{"compound": "Ir2AuZn3", "space_group": "P4/mmm, No. 123", "system": "Al(Zn) (next to 4 Au, 4 Ir and 6 Zn), 1-in-12 replacement", "method": "PET-OMat-S (machine-learned potential)", "substitution energy E_sub [eV]": -1.19}
{"compound": "Ni7Cu5", "space_group": "Pmm2, No. 25", "method": "r²SCAN", "N(E) within ~0.4 eV of EF [states/eV per atom]": 0.880, "spin polarization P close to the Fermi level [%]": -62.21, "maximum spin magnetic moment on a single atom [Bohr magnetons]": 0.690}
{"compound": "CoPTe", "space_group": "P213, No. 198", "method": "GGA-PBEsol", "min. optical phonon freq. at Γ (imag. as negative) [1/cm]": 116.7, "refractive index difference ne − no": 0.000}
{"compound": "Sr4SbTe2Cl (100) surface", "space_group": "I4/mmm, No. 139", "system": "9.8 Å slab", "method": "GGA-PBEsol", "calculated minimum direct band gap [eV]": 1.053}